At the r2SCAN on HSE06 geometries level, Be on Al's site in wurtzite AlN (space group P63mc) (charge 0, spin 1/2, about C3v symmetry, nucleus: Al with 4 N at 1.89 to 1.90 Å, 2.83 Å from the atom with the most spin) shows an aluminum-27 nuclear quadrupole coupling eQV_zz/h of 1.58 MHz and an atomic spin population (Voronoi partitioning) of -0.003 electrons. At the PBEsol on HSE06 geometries level, Ca on Al's site next to Cl on O's site in α-Al2O3 (space group R-3c) (charge +2, spin 1, about C1 symmetry, nucleus: Al with 6 O at 1.78 to 2.24 Å, 2.24 Å from the atom with the most spin) shows an aluminum-27 nuclear quadrupole coupling eQV_zz/h of -7.67 MHz and an atomic spin population (Voronoi partitioning) of -0.002 electrons.